First-principles data

[HSE06] Au₄In₂SnSb (gold indium tin antimonide) [#139], (100) facet, 14.0 Å film (remark: doubtful): density of states N(E) averaged over approximately E_F ± 0.2 eV = 0.404 states/eV per atom
[r2SCAN] SnPt₂O₆ (tin platinum oxide), neutral O vacancy (VO) (next to 3 Pt) in a sheet, 27-atom cell (remark: doubtful): ionisation energy = 7.33 eV
[HSE06] Sr4IrAu [P4/mmm], (101) surface, 16.9 Å film: calculated energy gap = 0.00 eV
[HSE06] In6AsSb5 [C2]: calculated maximum gap around the Fermi energy = 0.325 eV, calculated highest occupied to lowest unoccupied eigenvalue gap = 0.325 eV